Computed values

Within r2SCAN, AlCuZr (No. 189) is found to have an atomic volume of 16.5 Å3/atom.

MnP-type nickel germanide (+2% (001) biaxial strain) was studied in LDA, where its D(E) averaged from about 0.2 eV below to about 0.2 eV above EF equals 0.289 states/eV per atom.